r2SCAN+rVV10 with HSE06 band edges gives WTeSe on PtSTe (remark: this method failed a lab check: barrier for holes) a VBO (PtSTe relative to WTeSe) of 0.371 eV. r2SCAN+rVV10 with HSE06 band edges predicts that a WSeTe/PtSe2 heterobilayer (remark: this method failed a lab check: barrier for holes) has a VBO (PtSe2 relative to WSeTe) of -1.027 eV.